formula & space group & system & theory & remark & result \\
\hline
hafnium tantalum chromium nitride (HfTaCrN3) & Imm2 & (010)-oriented surface, 8.7 Å thick film & PET-OMat-S (machine-learned potential) & - & surface formation energy 1.28 J/m2 \\
MoSeS & C2/m & - & optB86b-vdW & doubtful: it includes the strain energy of another functional's geometry & enthalpy of formation -0.87 eV per atom \\
CrCo2Si Heusler alloy(110) surface & - & 3.9 Å thick film & MACE-MPA-0 (machine-learned potential) & - & surface formation energy 1.92 J/m2 \\
MgSiP2 & Pna21 & - & r²SCAN & doubtful: it includes the strain energy of another functional's geometry & enthalpy of formation -0.52 eV per atom \\
alpha-LaC2(110) surface & - & 16.8 Å thick film & LDA & - & electron work function 2.77 eV \\
sodium bismuth sulfide (NaBiS2) & Fdd2 & (100)-oriented surface, 9.9 Å thick film & GGA-PBE & - & surface formation energy 0.55 J/m2 \\
CsCl-type MnHg & Pm-3m & neutral Hg vacancy, 32-atom cell & GGA-PBE & - & density of states within about 0.4 eV of the Fermi energy 0.636 states/eV per atom; net spin magnetization integrated over the cell 0.001 Bohr magnetons; maximum local spin moment 3.937 Bohr magnetons \\
LaSO(110) surface & Cmce & 5.4 Å thick film & BLYP+D3(BJ) & - & computed direct band gap 2.271 eV \\
Fe2SeTe & Pmmn & (100) surface, 7.8 Å film & vdW-DF-cx & - & density of states within about 0.2 eV of the Fermi energy 1.230 states/eV per atom; spin polarization near E_F -35.26 %; maximum local spin moment 1.413 Bohr magnetons \\
scandium zirconium gallium germanide (ScZrGa2Ge2) & Amm2 & (010)-oriented surface, 5.8 Å thick film & LDA & doubtful & density of states within about 0.2 eV of the Fermi energy 0.532 states/eV per atom \\
beta-Li5AlO4(010) surface & - & 6.4 Å thick film & PET-MAD-S 1.6+D3(BJ) (machine-learned potential) & - & surface formation energy 1.41 J/m2 \\
barium strontium titanium oxide (BaSrTi2O6) & Amm2 & neutral O self-interstitial, 30-atom supercell, referenced to the pure elements & optB88-vdW & doubtful: it includes the strain energy of another functional's geometry & formation enthalpy 1.24 eV \\